Ca$_2$P$_2$O$_7$ (space group C2/c, no. 15) by HSE06 hybrid DFT => calculated minimum direct band gap 7.22 eV
Zr$_4$Sb$_3$ (space group I-43d, no. 220) by r2SCAN+rVV10 => average energy of a set of vacancies 1.31 eV
Ag$_3$CdAl$_2$ (space group P3m1, no. 156), (0001) slab by r2SCAN meta-GGA => surface energy 0.66 J/m2
Sr4As2O (space group I4/mmm) by r2SCAN+rVV10 => volume per atom 27.1 Å³/atom
AgAl$_{16}$O$_{24}$ (space group C2/m, no. 12) by r2SCAN meta-GGA => theoretical density 3.52 g/cm³, E$_{hull}$ (compound itself excluded from the hull) 96 meV atom⁻¹, cohesion energy 6.27 eV/atom, DOS(E$_F$) 0.01 per eV per atom
LiPd2Sn (space group Fm-3m), (331) surface by r2SCAN meta-GGA => surface energy 1.01 J/m2
Re3Ir (space group P63/mmc) by r2SCAN meta-GGA => volume per atom 14.5 Å³/atom
CsHf$_2$Te$_4$ (space group P2/m, no. 10), (001) slab by r2SCAN+rVV10 => WF 0.73 eV